First-principles data

Task: estimate the Boltzmann equation in r2SCAN result for FeAs₄ (iron arsenide) (#14).
Answer: r2SCAN coherence fraction κ_C/(κ_P + κ_C) at 300 K 2.68 %, anisotropy factor κ_lat(max)/κ_lat(min) at T = 300 K from the BTE with the r2SCAN meta-GGA 1.16, κ_lat along the lowest-conductivity axis (T = 300 K, BTE, r²SCAN) 10.70 W/(m·K), mean relative phonon linewidth at 300 K (r2SCAN) 0.4 % and BTE-calculated mean phonon thermal conductivity κ_ph at 300 K using the r²SCAN functional 11.49 W/(m·K)

Q: What does HSE06 hybrid DFT give for Y₆UO₁₂ (yttrium uranium oxide) (#148)?
A: The net magnetic moment μ is 0.00 Bohr magnetons per atom.